First-principles data

Q: What does PBEsol on HSE06 geometries give for a Ca(Al)-C(Al) pair in α-aluminum(III) oxide in #167 (charge -3, spin 1/2, about C1 symmetry, nucleus: Ca with 6 O at 2.06 to 2.40 Å and 1 C at 2.75 Å, part of the defect, 2.75 Å from the atom with the most spin)?
A: The ⁴³Ca nuclear quadrupole coupling constant is -5.09 MHz and the ∫(ρ↑ − ρ↓) dV over the atom's Voronoi cell is 0.003 electrons.

Q: What does r²SCAN+rVV10 give for Ag on Al's site in In3AlAs4 in P-43m (an ordered alloy) (remark: this charge state isn't settled)?
A: The r_min(Ag–As), charge state q = 0 is 2.52 Å and the silver displacement from the lattice site in the 0 charge state is 0.07 Å.

Task: estimate the HSE result for substitutional N on an O site near the amorphous HfO2/amorphous InGaZn4O7 interface (distance to interface 2 = 5.5 Å, in a-HfO2, Hf coordination number 4) (remark: one site in one model).
Answer: net spin moment, q = +5 0.00 μ_B, length of the shortest bond formed by the N atom, with O, charge state +5 1.222 Å and IAO partial charge on N (charge state +5) 0.32 e

Q: What does transition-state theory on RPBE//r²SCAN+rVV10 give for the reaction O-SiH2Me* + H2O → O-SiHMe(OH)* + H2 (co-reactant's ligand exchange; following O-H* + SiH3Me → O-SiH2Me* + H2; the grafted Si is bonded to one O of the surface) on α-cristobalite SiO2(101) with a single-silanol density of 4.9 nm⁻² (1.63 nm² surface cell) (remark: r2SCAN+rVV10 missed its lab check on barriers)?
A: The decadic logarithm of the unimolecular rate constant (s⁻¹) for reaction of the adsorbed complex at 300 °C is -1.5 and the decadic logarithm of the unimolecular rate constant (s⁻¹) for reaction of the adsorbed complex at 400 °C is 0.2.

Task: estimate the r²SCAN result for polar orthorhombic (Pca21) HfO2 with Mg on 6.25% of the cation sites and Ta on 12.5% of the cation sites (stress-free, one quasi-random Hf26Ta4Mg2O64 cell, uniform polarization reversal with oxygen crossing the cation planes, through Pbcm) (remark: not checked against measurements).
Answer: barrier height for polarization switching 180.8 meV per formula unit, relative energy of the reversed state (initial state = 0, dopants not redistributed) 4.0 meV per formula unit and half the switched polarization along c 71.9 μC cm⁻²

Task: estimate the r²SCAN with half a core hole result for an O atom (neighbours Ga at 1.82 Å (which has 4 O), Ga at 1.88 Å (5 O), Zn at 2.06 Å (5 O)) in In-Ga-Zn oxide (amorphous, 1:4:1 metal atomic ratio) (melt-quench model no. 8, without defects, 1 eV smearing, energy calibration from the experimental ZnO peak position) (remark: not checked against measurements; a learned potential made the glass).
Answer: oxygen K-edge photoabsorption cross section at peak 1 of 2 1.08 Mb and σ_peak (O K-edge, 2nd of 2 peaks) 1.22 Mb

Q: What does RPBE give for diffusion of the pair of substitutional Al and a vacancy on Si sites along the (011) twin boundary in MnP-type NiSi (remark: not checked against measurements)?
A: The migration energy along [100] is 1.25 eV, the migration energy along [01-1] is 1.25 eV, the migration barrier along the easiest direction, referenced to bulk is -0.09 eV and the migration barrier in the easiest direction minus the bulk's, plus the segregation energy is -0.35 eV.

Task: estimate the G0W0@ωB97X-D3(BJ)//ωB97X-D3(BJ) result for gaseous Mo(iPrCp)H2 (name: dihydrido(isopropylcyclopentadienyl)molybdenum) (remark: not checked against measurements).
Answer: binding energy of the occupied level numbered 13 from the HOMO, degenerate sets counted once 12.5 eV, binding energy of the occupied level numbered 14 from the HOMO, degenerate sets counted once 13.4 eV, binding energy of the occupied level numbered 15 from the HOMO, degenerate sets counted once 13.8 eV, binding energy of the occupied level numbered 16 from the HOMO, degenerate sets counted once 13.8 eV, binding energy of the occupied level numbered 17 from the HOMO, degenerate sets counted once 14.0 eV and binding energy of the occupied level numbered 18 from the HOMO, degenerate sets counted once 14.4 eV